Calculated properties

| Formula | Case | Functional | Remark | Result |
|---|---|---|---|---|
| Cl-covered Si(001)-2×1, strained by −1.5% in its plane | reaction SiCl2(g) + Cl* → SiCl3* (insertion in a surface bond) at a surface Si atom, 2.29 nm² cell | RPBE//r2SCAN+rVV10 | not checked against measurements | adsorption energy before reaction (negative if bound) 0.16 eV; reaction energy with the separated reactants as the zero of energy, to the product -0.14 eV |
| fluorine-passivated α-Al2O3(0001) with 10.2 fluorine atoms per nm² | ligand transfer F* + Hhfac → hfac* + HF, which hands hfac to a top Al atom (originally bonded to 2 O and 2 F), in-plane supercell area: 1.37 nm2 | rev-vdW-DF2//r2SCAN+rVV10 | not checked against measurements; the starting site has a lower form | adsorption energy before reaction (negative if bound) -1.02 eV; overall reaction energy, separated reactants to separated products -0.46 eV; ΔE from separated reactants to adsorbed products, prior to desorption -0.54 eV; desorption energy (E_des) of the gas-phase product 0.08 eV |
| hydroxylated α-cristobalite SiO2(101) (4.9 OH/nm², single silanols) | etch step (*O)3GeF + HCl(g) → (*O)2GeClF + *OH (HCl breaking the Ge-O back bond; Ge in place of the reacting Si atom), lateral cell size: 1.63 nm² | rev-vdW-DF2//r2SCAN+rVV10 | not checked against measurements | reactant adsorption energy (negative if bound) -0.25 eV; product energy minus the sum of the isolated reactant energies 0.04 eV; E(product) − E(separated reactants) at the best site found -0.36 eV |
| pristine Pt(111) surface | reaction RuO4 → RuO3* + O* (dissociative adsorption), 1.07 nm² simulation cell | r2SCAN+rVV10 | not checked against measurements; a structure isn't fully relaxed; its electronic state is in doubt | adsorption energy before reaction (negative if bound) -2.36 eV |
| AlN(10-10), with one NH2 on each top Al and one H on each top N | reaction NH2* + H2S → SH* + NH3 (surface group's replacement), 0.93 nm² cell | RPBE//r2SCAN+rVV10 | not checked against measurements | reactant adsorption energy (negative if bound) 0.04 eV; overall reaction energy ΔE (isolated reactants → isolated products) -0.11 eV; final-state energy with the by-product desorbed, referenced to the isolated reactants (best site found) -0.27 eV; reaction energy ΔEr before product desorption, referenced to the separated reactants -0.14 eV; desorption energy E_des of the gaseous product 0.02 eV |
| slab of Ge(111) whose top-layer atoms are each capped with one H | etch step (*Ge)3GeH + H2(g) → (*Ge)2GeH2 + *GeH (H2 breaking the Ge-Ge back bond), lateral cell size: 1.25 nm² | HSE06-D3(BJ)//r2SCAN+rVV10 with a ωB97M-V cluster correction | not checked against measurements | reactant adsorption energy (negative if bound) -0.03 eV; product energy minus the sum of the isolated reactant energies 1.00 eV |
| otherwise H-terminated 4H-SiC(000-1) with bilayer steps | reaction SiCl4(g) → SiCl3* + Cl* (dissociative adsorption) at two neighbouring atoms of a step's edge (bare Si and bare Si), 2.62 nm² simulation cell | HSE06-D3(BJ)//r2SCAN+rVV10 | not checked against measurements; a structure isn't fully relaxed; its electronic state is in doubt | adsorption energy before reaction (negative if bound) -0.58 eV; reaction energy with the separated reactants as the zero of energy, to the product -3.54 eV |
| hydroxylated β-Ga2O3 substrate, (010) face, OH site density 5.8 nm^-2 (terminal) and 5.8 nm^-2 (bridging) | reaction O-GaMe2* + N2O → O-GaMe(OMe)* + N2 (oxidant's insertion; following O-H* + GaMe3 → O-GaMe2* + CH4; the grafted Ga is bonded to one O and one OH of the surface), 1.37 nm² simulation cell | ωB97M-V//r2SCAN+rVV10 | not checked against measurements | adsorption energy before reaction (negative if bound) -0.41 eV; reaction energy ΔE, separated reactants → separated products -3.36 eV; best-site reaction energy including product desorption, from separated reactants to separated products (best of the sites found) -3.99 eV; energy of the adsorbed products relative to the separated reactants, before desorption -3.57 eV; E_des of the gaseous product 0.21 eV |
| otherwise H-covered Si(110) | reaction BH3(g) → BH2* + H* (dissociative adsorption; BH2 goes to the Ge atom and H to the Si atom) at two bonded surface atoms (bare Si and bare Ge), 1.25 nm² cell | rev-vdW-DF2//r2SCAN+rVV10 | not checked against measurements | adsorption energy before reaction (negative if bound) -1.38 eV; reaction energy with the separated reactants as the zero of energy, to the product -1.61 eV |
| a-InGaZnO4 with 6.9 OH/nm² | reaction O-TaCl4* + H2O → O-TaCl3(OH)* + HCl (co-reactant's ligand exchange; following O-H* + TaCl5 → O-TaCl4* + HCl; the grafted Ta is bonded to one O and one OH of the surface), 1.16 nm² simulation cell | ωB97M-V//r2SCAN+rVV10 | not checked against measurements; one patch of a glass that a learned potential made; other bonds change too | adsorption energy before reaction (negative if bound) -1.14 eV |
| (010) YF3 surface | ligand transfer F* + SiCl2(CH3)2 → Cl* + SiFCl(CH3)2, which hands Cl to a top Y atom (originally bonded to 8 F), in-plane supercell area: 1.66 nm2 | RPBE//r2SCAN+rVV10 | not checked against measurements | adsorption energy before reaction (negative if bound) 0.38 eV; overall reaction energy, separated reactants to separated products -0.10 eV; ΔE from separated reactants to adsorbed products, prior to desorption 0.28 eV; desorption energy (E_des) of the gas-phase product -0.38 eV |
| beta-Si3N4 (0001) surface, 6.0 NH2/nm² + 6.0 NH/nm² | reaction N-H* + SiH2I2 → N-SiH2I* + HI (first ligand exchange), 1.50 nm² simulation cell | r2SCAN+rVV10 | not checked against measurements | adsorption energy before reaction (negative if bound) -0.64 eV; reaction energy ΔE, separated reactants → separated products -0.16 eV; energy of the adsorbed products relative to the separated reactants, before desorption -1.02 eV; E_des of the gaseous product 0.86 eV |